Computed values

When tetragonal Ni$_3$Ga in I4/mmm, tetragonal is calculated with optB86b-vdW, the mean Fermi velocity is 1.826 10⁵ m/s.